BGaP₂ (P4̄m2), at 2 GPa; r2SCAN; theoretical E_g (direct): 0.957 eV
BaPdSnSi2 (I4mm), +4.5% shear strain between [001] and [110]; LAK; N(E) within ~0.2 eV of E_F: 0.345 states/eV per atom
AuCuIn₄Sc₆ (I4/mmm), ε_biax = -3% in the (001) plane; r2SCAN; lattice parameter a: 4.576 angstrom; lattice constant c: 23.66 angstrom; mass per unit volume: 6.633 g/cc; mean nearest-neighbor separation: 2.977 angstrom; d_min(Sc–first shell): 2.851 angstrom; largest Sc–ligand distance in the first coordination shell: 3.401 angstrom
ordered GaAs₀.₆Sb₀.₄ (I4̄m2), in the unit cell of In₅As₃Sb₂; revPBE0; theoretical energy gap: 0.48 eV; vs measured: GaAs0.6Sb0.4 (alloy, F-43m): band gap 0.95 eV (298 K, E0 transition; flash-evaporated films and bulk samples, optical measurement)
ordered Sn₀.₅Si₂.₅N₄ (Pm); PET-MAD-S 1.6 (machine-learned potential); polycrystalline P-wave velocity: 9.019 km s⁻¹; speed of sound (shear waves, polycrystal): 4.940 km s⁻¹; Θ_D (elastic): 730.8 K
AuGaMgY (F4̄3m); WC (remark: without LO-TO splitting); highest phonon wavenumber at q = 0 (without LO–TO splitting): 214 cm⁻¹
Nb₂RhV (P4/mmm), ε_biax = +4.5% in the (001) plane; SG4; lowest zone-center optical phonon frequency (negative if imaginary): 116.0 cm⁻¹
N₃VW₂ (R32); LDA (VWN); N(E) within ~0.2 eV of E_F: 0.521 states/eV per atom
chalcopyrite-type P₂SiZn; MN15; theoretical E_g (direct): 3.222 eV; vs measured: smallest direct gap 2.96 eV (chalcopyrite, 298 K, at Gamma)
Al₂InN₆Sc₂Y (Cm); MACE-MPA-0 (machine-learned potential); average volume per atom: 11.3 Å3/atom
La2Co2AlSi (P4mm); PBEsol; average volume per atom: 19.8 Å3/atom
Pt2CuAl (P4/mmm); LDA; average volume per atom: 13.3 Å3/atom